r²SCAN on HSE06 geometries run on α-aluminum oxide [No. 167], defect pair of substitutional magnesium on the aluminum site and an interstitial hydrogen atom, charge +2, spin 1, about C1 symmetry, nucleus: Al with 6 O at 1.83 to 2.00 Å, 3.26 Å from the atom with the most spin finished: quadrupole coupling eQVzz/h of ²⁷Al = -2.36 MHz, net spin on the atom (in its Voronoi cell) = -0.008 electrons